Compound, Space group, Case, Theory, Result
GeH2I2, C2/m, -, MS2, electron effective mass 0.35 electron masses
La4Zn4Al3In, Pm, "-2.25% uniaxial deformation along [100], cell otherwise fixed", r2SCAN, "density of states within about 0.4 eV of the Fermi level 0.514 states/eV per atom; energy relative to the unstrained cell 4.135 meV/atom; uniaxial stress, positive in tension -2.607 GPa"
Ta2MoO8, Cmm2, under biaxial strain of +2.4% in the (100) plane, PBE0@PBE, calculated smallest direct gap 3.837 eV
CdBiP, C2, -, BEEF-vdW, formation energy 0.06 eV per atom